(01-12) surface of α-AlF3 at its hexacoordinate site, reaction Al(acac)2* + F* + Sn(acac)2(g) → Al(acac)3* + SnF(acac)(g) at a top Al atom (originally bonded to 6 F), surface unit cell of 1.92 nm²
functional: RPBE//r2SCAN+rVV10
remark: not checked against measurements; a state may be metastable; crowded by its periodic images
ligand-uptake reaction energy: 0.62 eV